Simulation summary

[DFT (r2SCAN)] trirutile Cr2WO6, neutral tungsten-on-chromium antisite defect, 36-atom host supercell, chemical potentials taken from the elemental phases (remark: not the ground state): formation energy = 1.82 eV